First-principles data

According to transition-state theory on r2SCAN+rVV10, bis(cyclopentadienyl)dihydridomolybdenum adsorbed on a full inhibitor layer of bis(dimethylamino)dimethylsilane (bound by SiMe2(NMe2)2 + H* → SiC4H12N* + C2H7N; 2.1 per nm²), less one molecule per cell, on amorphous SiO2 with 4.1 OH per nm² (1.45 nm² cell, gas at 10 Pa) (remark: not checked against measurements; one patch of a glass that a learned potential made; the reference layer relaxed to a lower form; the slab has a lower form; with estimated vibrations) has a log10(equilibrium coverage) of the molecularly adsorbed species at 250 °C, as a fraction of sites and with reactions neglected of -6.8.
According to DD-r2SCAN, a Rh_{Hf} center in monoclinic HfO2 (P21/c) (net spin 3 μB at charge +2 and 2 μB at charge +1) (remark: the same atoms are lower as another defect; the spin is unsure; the host itself traps this carrier about as well) has a (+/2+) charge transition level above the VBM of 0.81 eV and a (+/2+) charge transition level below the CBM of 5.77 eV.
According to rev-vdW-DF2, H transfer to the surface (Si3H8* → SiH3SiH2SiH2* + H*) on the Si-terminated (112) slab of tetragonal MoSi2 with a preadsorbed O layer of 12.1 atoms nm⁻² (1.24 nm² cell) (remark: this method missed its lab check on clean surfaces' barriers; the layer has a lower arrangement that the search missed; the surface itself rearranges; may include a further rebuilding of the surface; any barrier to entering the layer is left out; the saddle is mainly another motion than the bond's breaking) has an E_TS − E(gas-phase reactant) of -0.01 eV.
At the rev-vdW-DF2 level, BF_ads → B_ads + F_ads on the (111) surface of molybdenum (remark: not checked against measurements) shows an energy change of the surface reaction, each species adsorbed on its own of -0.12 eV.
According to PBEsol ΔSCF on r2SCAN+rVV10 geometries, a surface Al atom (bonded to 5 O, and to Cl of the adsorbate; 1.9 Å below the adsorbate-free surface's top heavy atom) beside intact adsorbed InCl3 on amorphous Al2O3 surface at a coverage of 7.2 OH per nm² (coverage 0.90 per nm²) (remark: its lab check passed, but had no case like this; one small patch, and a learned potential made the glass; the surface is metastable, as it has a lower form; its calibration, in a metal, may not carry over; a bond of the surface opens) has an Al 2p3/2 core ionization energy (relative to the vacuum level of the surface with no adsorbate, calibrated using one experimental peak) of 79.53 eV.
At the RPBE//r2SCAN+rVV10 level, the etch step Cl2(g) → Cl (held as an anion, near the surface but with no covalent bond to it) + Cl (on the site's own Ge and its neighbour Si), with the surface's Ge-Si (the named bond) parted (the first reaction of Cl2 near the Ge-Si dimer bond of (*Si)2(*SiCl)GeCl) on 2×1-reconstructed Si0.5Ge0.5(100) surface, one Cl per dimer atom (at a site where one Si atom starts bonded to Cl at 2.04, Ge at 2.38, Ge at 2.39, Ge at 2.46 Å, 1.22 nm² cell) (remark: r2SCAN+rVV10 missed its lab check on barriers; another bond may react more easily; one random arrangement of the alloy) shows an activation energy E_a, referenced to the adsorbed state of 1.01 eV, a transition state energy with respect to the separated reactants of 1.13 eV, a transition-state energy relative to the final state, E_TS − E_FS of 0.40 eV and an overall energy barrier (largest energy rise from any state to any later state) of 1.13 eV.
According to LAK on r2SCAN geometries, an O atom (bonded to 2 In, 1 Ga and 1 Zn; 3.35 Å from the defect) at an O vacancy holding two H (charge +2; as one H on metal and a hydroxyl; the missing O was bonded to 2 Ga and 2 Zn; nearest metals Ga at 1.8 Å, Ga at 1.9 Å, Zn at 2.6 Å, Zn at 3.4 Å and Zn at 3.6 Å) in reduced-density amorphous InGaZnO4 (ρ = 5.24 g cm⁻³) (remark: such values missed their lab check; a learned potential made the glass; includes a lasting rearrangement of the glass) has an electric quadrupole coupling constant C_Q of the O-17 nucleus of 4.11 MHz.
According to r2SCAN+rVV10, monoclinic (P21/c) ZrO2 with La on 18.8% of the cation sites and compensating vacancies on 4.69% of the O sites (stress-free, one quasi-random Zr26La6O61 cell) has a β angle of 97.2 ° and a crystal volume per cation-sublattice site of 36.96 Å^3.